First-principles data

ZrV2Se4 (Cm) was studied in r2SCAN+rVV10, where its magnetic moment equals 0.0 μB/atom.
ReBe8Sn3Si4P16 (I-4) was studied in r²SCAN, where its magnetic moment equals 0.0 μB/atom.
Within r²SCAN, K2TcN3 (Cmcm) is found to have a magnetic moment of 0.0 μB/atom.
Within r²SCAN, CrNbO4 (I41md) is found to have a magnetic moment of 0.0 μB/atom.
La8Ag7CuO16 (P-1) was studied in r2SCANh, where its magnetic moment equals 0.0 μB/atom.
NpSe2Br2 (P-1) was studied in r2SCAN+rVV10, where its magnetic moment equals 0.0 μB/atom.
LuBiO3 (R3c) was studied in r²SCAN, where its magnetic moment equals 0.0 μB/atom.
Ag2HgSiSe4 (I-4) was studied in r²SCAN, where its magnetic moment equals 0.0 μB/atom.
Within HSE06, Ca3GeBr2 (Immm) is found to have a magnetic moment of 0.0 μB/atom.
Within r2SCAN+rVV10, La2SnAs (Cmcm) is found to have a magnetic moment of 0.0 μB/atom.
AgZn2GaSe4 (I-42m) was studied in HSE06+D3, where its magnetic moment equals 0.0 μB/atom.
Pr6SiN4 (Cmcm) was studied in r²SCAN (remark: 4f moments left out; the magnetic order is undecided), where its magnetic moment equals 0.1 μB/atom.
Within r2SCAN+rVV10, MnNiP (P-62m) is found to have a magnetic moment of 0.0 μB/atom.
AgHg7As16 (P1) was studied in r2SCAN+rVV10, where its magnetic moment equals 0.0 μB/atom.
Cs2Sn2Se5 (C2/c) was studied in r2SCAN+rVV10, where its magnetic moment equals 0.0 μB/atom.
Within r²SCAN, HfTi2 (P6/mmm) is found to have a magnetic moment of 0.0 μB/atom.
Within r²SCAN, Dy3Pt7Ge4 (C2/m) (remark: 4f moments left out) is found to have a magnetic moment of 0.0 μB/atom.
TiTe5 (Cmcm) was studied in vdW-DF3-opt2, where its magnetic moment equals 0.0 μB/atom.
Within r²SCAN, VMoB2 (Amm2) is found to have a magnetic moment of 0.0 μB/atom.
Within r²SCAN, TmPt3Ga2 (P63/mmc) (remark: 4f moments left out) is found to have a magnetic moment of 0.0 μB/atom.
Within r2SCAN+rVV10, Ag8Hg8CoSb7Se16 (P1) is found to have a magnetic moment of 0.0 μB/atom.
Zn16RuSi15O48 (P1) was studied in r²SCAN, where its magnetic moment equals 0.0 μB/atom.
Within PBE0, CrZr7(P2O7)8 (P-1) (remark: the magnetic order is undecided) is found to have a magnetic moment of 0.0 μB/atom.
Within r²SCAN, Ti2Si3 (Fmmm) is found to have a magnetic moment of 0.0 μB/atom.
Na2HgO2 (I4/mmm) was studied in HSE06, where its magnetic moment equals 0.0 μB/atom.
γ-Ca2SiO4 (Pnma) was studied in r²SCAN, where its magnetic moment equals 0.0 μB/atom.
PdCd8Zn7Si16P32 (I-4) was studied in r²SCAN, where its magnetic moment equals 0.0 μB/atom.
Within r²SCAN, InTaSe2 (P-6m2) is found to have a magnetic moment of 0.0 μB/atom.
K3NaW2O8 (C2/c) was studied in r2SCAN+rVV10, where its magnetic moment equals 0.0 μB/atom.
Cu8Al7TiO16 (R-3m) was studied in B3LYP (remark: the magnetic order is undecided), where its magnetic moment equals 0.0 μB/atom.
Within HSE06, BN (F-43m) is found to have a magnetic moment of 0.0 μB/atom.
Ag2AlBS4 (I-4) was studied in HSE06, where its magnetic moment equals 0.0 μB/atom.